Computed values

According to r²SCAN shifted to the HSE06 gap, tetragonal Fr2RbHg2F7 (No. 139) has a zero-frequency electronic refractive index of 1.64, an optical dielectric constant of 2.68, a refractive index at 589 nm of 1.66, a long-wavelength Δn of 0.004, a birefringence at 589 nm of 0.003 and a νd of 38.
According to DFT-r2SCAN, Y3Au2Al7 (R-3m) has an interband part of Im ε(ω) at a photon energy of 3 eV of 19 and an interband part of Im ε(ω) at a photon energy of 5 eV of 6.8.
According to DFT-r2SCAN, hexagonal Y3AlVS7 (No. 173) has a bulk modulus K of 66 GPa.
According to DFT-r2SCAN, hexagonal Yb2Pb (No. 194) has an optical absorption per unit volume of a small spherical particle in water between 400 and 700 nm of 15 μm²/μm³ and an optical absorption per unit volume of a small spherical particle in water between 700 and 1350 nm of 5.2 μm²/μm³.
At the DFT-r2SCAN level, orthorhombic Mg3Ir2P2 (No. 63) shows a CIELAB lightness L* of 70, a colour parameter a* of 5, a CIELAB b* of 0.00 and a chroma C* of 5.
At the r²SCAN+U level, tetragonal RaMn2Cm2O7 (No. 139) shows an occupation n_2p per O atom of 5.0 and an occupied O 2p band center relative to the Fermi level of -3.92 eV.
At the DFT-r2SCAN level, monoclinic K5PoO6 (No. 12) shows a calculated SOC-corrected band gap of 0.00 eV.
According to DFT-HSE06, Na4Sc3AsS8 (R-3m) has a calculated SOC-corrected band gap of 2.66 eV.